Q: What does HSE06 give for the (100) surface of Cu3BrI2 [Imm2] (6.3 Å film)?
A: The VBM depth below vacuum is 6.00 eV.

Task: estimate the PBE result for a (110) slab of CsCl-type potassium iodide (d_slab = 9.2 Å).
Answer: VBM depth below vacuum 4.98 eV
In the lab, KI (Fm-3m) shows an ionisation energy of 7.3 eV (photoemission threshold).

Task: estimate the PBE result for a (010) slab of BiSbSe3 [Cc] (d_slab = 14.9 Å).
Answer: VBM depth below vacuum 4.53 eV

Q: What does r2SCAN+D4 give for the (11-20) surface of Al2PAs [R3m] (9.9 Å film)?
A: The VBM depth below vacuum is 5.77 eV.

Task: estimate the LDA result for a (11-20) slab of lithium borocarbide [P63/mmc] (d_slab = 8.2 Å).
Answer: VBM depth below vacuum 4.84 eV

Q: What does HSE06 give for a (11-20) slab of CdMnS2 [R3m] (d_slab = 6.1 Å) (remark: not the ground state)?
A: The VBM depth below vacuum is 5.70 eV.

Task: estimate the HSE06@PBE result for a freestanding sheet of PAsO4.
Answer: VBM depth below vacuum 9.97 eV

Task: estimate the LDA result for a freestanding sheet of Sb4Se3Te3 [Pm] (2 ML).
Answer: VBM depth below vacuum 4.90 eV